Simulation summary

According to r2SCAN+rVV10, the reaction Si-O + NH3 → Si-NH2 + H-O of one molecule with one Si-O bond in a-Hf2Si2O5N2 (at one 1.61 Å bond picked for a low product, with the attacked Si bonded to 3 O and 1 N, and the leaving O to 1 Si and 1 Hf at an angle of 97° to the bond) (remark: a learned potential made the glass; the highest of 2 saddles) has a ZPE(TS) − ZPE(free gas) − ZPE(empty glass) of -0.01 eV. At the r2SCAN+rVV10 level, the reaction Si-Si + H2 → Si-H + H-Si of one molecule with one Si-Si bond in amorphous SiOₓ with x = 1.5 (modelled as Si44O66) (at one 2.36 Å bond picked for a low transition state and for a low product, with the attacked Si bonded to 2 O and 2 Si, and the leaving Si to 2 O and 2 Si at angles of 100°, 101° and 108° to the bond) (remark: the glass is a bond-switching model; other bonds change too; the highest of 2 saddles) shows a ZPE(TS) − ZPE(free gas) − ZPE(empty glass) of 0.08 eV. At the r2SCAN+rVV10 level, the reaction P-O + H2S → P-SH + H-O of one molecule with one P-O bond in Si28B6P4O75 glass (a borophosphosilicate with Si, B and P in the atomic proportions 14:3:2) (one representative 1.56 Å P–O bond in a 134° P–O–Si linkage, with 4 O ligands on the attacked P and 1 P and 1 Si on the leaving O) (remark: the glass is a bond-switching model; other bonds change too; the highest of 2 saddles; rough, as the saddle's unstable mode wasn't resolved; a higher saddle may lie on the way) shows a ZPE(TS) − ZPE(free gas) − ZPE(empty glass) of 0.13 eV. According to r2SCAN+rVV10, the reaction Al-O + NH3 → Al-NH2 + H-O of one molecule with one Al-O bond in a-LaAlO3 (at one 1.78 Å bond picked for a low transition state and for a low product, with the attacked Al bonded to 4 O, and the leaving O to 3 Al and 1 La at angles of 91°, 92° and 175° to the bond) (remark: a learned potential made the glass; other bonds change too) has a ZPE(TS) − ZPE(free gas) − ZPE(empty glass) of 0.02 eV and a ZPVE contribution to the reaction energy ΔE_r (w.r.t. the gas-phase reactant and guest-free glass) of 0.10 eV.